{"compound": "Ta4MoSi3", "space_group": "No. 140", "method": "mBEEF", "electronic density of states near the Fermi level (within about 0.4 eV) [states/eV per atom]": 0.536}
{"compound": "L12 YPt3", "space_group": "No. 221", "method": "DFT-PBEsol", "lowest optical-branch frequency at the BZ center (negative for an imaginary mode) [1/cm]": 124.0}
{"compound": "HfSnS2Se2", "space_group": "No. 12", "method": "rVV10", "electronic density of states near the Fermi level (within about 0.2 eV) [states/eV per atom]": 0.215, "G_H [GPa]": 16.81, "polycrystalline Young's modulus (Hill) [GPa]": 43.42, "ν (Hill average)": 0.291}
{"compound": "NbCo3", "space_group": "No. 139", "system": "under 1.5 GPa", "method": "PBEsol+DMFT", "largest paramagnetic-state d-shell local moment at long times [μB]": 0.434, "maximum short-time (τ = 0) d-shell moment [μB]": 1.726, "quasiparticle mass enhancement factor m*/m_b": 1.642}
{"compound": "CaLaIrCo", "space_group": "Amm2", "method": "DFT-PBEsol", "electronic density of states near the Fermi level (within about 0.2 eV) [states/eV per atom]": 0.760, "Fermi velocity averaged over the Fermi surface [10⁵ m/s]": 2.388, "spin polarization P close to the Fermi level [%]": -31.09, "maximum atom-resolved spin moment [μB]": 0.633}
{"compound": "Pd3Au3In2", "space_group": "Pmmm", "system": "-1% uniaxial strain along [001]", "method": "AM05", "remark": "doubtful: the k-mesh, or the interpolation on it, may be too coarse", "electronic density of states near the Fermi level (within about 0.2 eV) [states/eV per atom]": 0.382}
{"compound": "Zr3In2Ga", "space_group": "No. 123", "method": "PET-OMat-S (machine-learned potential)", "bulk elastic modulus [GPa]": 94}
{"compound": "Sr2Ag2PSb", "space_group": "No. 187", "method": "DFT (r2SCAN)", "electronic density of states near the Fermi level (within about 0.2 eV) [states/eV per atom]": 0.014}
{"compound": "Mo3VSe8", "space_group": "No. 187", "method": "rMS-RPBEl", "net magnetization [μ_B/atom]": 0.08}
{"compound": "La18Ir3CoNi2", "space_group": "P-1", "system": "at 6 GPa", "method": "DFT-PBEsol", "electronic density of states near the Fermi level (within about 0.4 eV) [states/eV per atom]": 1.053}
{"compound": "LaEuAg2Cu2Ge4", "space_group": "No. 21", "method": "DFT (r2SCAN)", "longitudinal sound velocity v_l (polycrystalline) [km s⁻¹]": 4.368, "isotropic aggregate V_S [km s⁻¹]": 2.451, "Θ_D (elastic) [K]": 302.0}
{"compound": "PuOs2", "space_group": "P63/mmc", "system": "+2.25% shear strain between [1-100] and [11-20]", "method": "DFT-PBEsol", "net magnetization [μ_B/atom]": 1.46}